Computed values

HSE06 predicts that the point defect Ni_{V} in spinel Mg2VO4 (substitution level 1/4) has a spin polarization near EF of -13.17 %, a net spin magnetisation per cell of 5 μB and a maximum site-projected spin moment of 2.119 μB.

HSE06 gives a tetragonal Cu2InAlTe4(100) slab in I-42m, no. 121 (thickness t = 6.1 Å) a theoretical electronic band gap of 1.68 eV.

LDA gives the point defect Cu_{Pt} (site 1 of 4) in trigonal RuRh4Pt7 in P-3m1, no. 164 (x_Cu = 14.3%) an electronic density of states near the Fermi level (within about 0.4 eV) of 1.391 states/eV per atom.

rMS-RPBEl predicts that the point defect Ru_{Ge} in D019 Fe3Ge in P6_3/mmc, no. 194 (substitution level 1/6) has an electronic density of states near the Fermi level (within about 0.4 eV) of 0.776 states/eV per atom, a spin polarization near EF of -19.90 %, a net spin magnetisation per cell of 43.97 μB and a maximum site-projected spin moment of 2.516 μB.

HSE06 predicts that the neutral point defect V_{O} (next to 1 Ta) in monoclinic FeTa2O6 in C2/m, no. 12 (36-atom simulation cell) (remark: doubtful) has a theoretical largest eigenvalue gap in the neighborhood of the Fermi level of 1.092 eV.

r2SCAN predicts that the neutral point defect V_{Pd} in hexagonal SrPd3CuB in P6/mmm, no. 191 (36-atom simulation cell) has a maximum atomic displacement in the host lattice of 0.098 Å.

TM gives monoclinic MgZn3W4O16 in P2, no. 3 a theoretical largest eigenvalue gap in the neighborhood of the Fermi level of 3.184 eV and a theoretical gap between the highest occupied and lowest unoccupied levels of 3.184 eV.

r2SCAN+D3(BJ) gives orthorhombic GaSeF in Pnnm, no. 58 a formation energy of -1.58 eV atom⁻¹.

r2SCAN gives triclinic Ca3RhZn3 in P-1, no. 2 a lattice parameter a of 4.190 Å, a b of 5.800 Å and a length of lattice vector c of 14.63 Å.

PBEsol predicts that a neutral Rh vacancy in Ca2IrRh3 in R-3m (24-atom cell) (remark: doubtful: the average over energy may be far from the value at the Fermi level itself, and can even change the other way) has an electronic density of states near the Fermi level (within about 0.4 eV) of 0.973 states/eV per atom.

PBEsol predicts that LiNbO3-type ZnGeO3 has a volume of 9.6 Å^3/atom.

WC gives monoclinic LaY5N6 in C2/m, no. 12 (remark: doubtful: it includes the strain energy of another functional's geometry) a formation energy of -2.03 eV atom⁻¹.

PBEsol gives a hexagonal Nb2CuC(11-20) slab in P6_3/mmc, no. 194 (thickness t = 7.8 Å) an E_surf of 2.38 J/m².

r2SCAN+D3(BJ) predicts that monoclinic TaPtSe3Te in Cm, no. 8 has a volume of 23.5 Å^3/atom.

MACE-MPA-0 (machine-learned potential) gives a neutral Sc vacancy in Sc2CoGa in P4/mmm (32-atom cell, from the pure elements) a ΔEf of 1.98 eV.

PBEsol gives the neutral point defect Al_{i} in orthorhombic Ga4Al3As7 in Imm2, no. 44 (28-atom simulation cell) (remark: doubtful) a net spin magnetisation per cell of 0.285 μB and a maximum site-projected spin moment of 0.073 μB.

LDA gives orthorhombic K2MgH3F in Immm, no. 71 a theoretical minimum vertical band gap of 3.536 eV.

HSE06 predicts that a sheet of Sn2PtSe6 in R-3 (2 layers) has an ionisation energy of 6.53 eV.

r2SCAN gives a tetragonal CaMgGa3(100) slab in I-4m2, no. 119 (thickness t = 8.5 Å) (remark: doubtful) an electronic density of states near the Fermi level (within about 0.2 eV) of 0.356 states/eV per atom.

vdW-DF2 gives tetragonal Ta7Nb in I4/mmm, no. 139 an electronic density of states near the Fermi level (within about 0.2 eV) of 1.392 states/eV per atom.

BLYP predicts that orthorhombic MgCdSSe in Pmn2_1, no. 31 has a theoretical minimum vertical band gap of 1.480 eV.

BLYP predicts that B substituting for Zn in ZnO2 in Pa-3 (1 in 8) has a net spin magnetisation per cell of 1 μB and a maximum site-projected spin moment of 0.412 μB.

DSH predicts that YSc3In2N6 in P3m1 has a theoretical largest eigenvalue gap in the neighborhood of the Fermi level of 1.781 eV and a theoretical gap between the highest occupied and lowest unoccupied levels of 1.781 eV.

PBEsol gives CaV2O6 in C2/c an average electron effective mass of 2.48 m₀.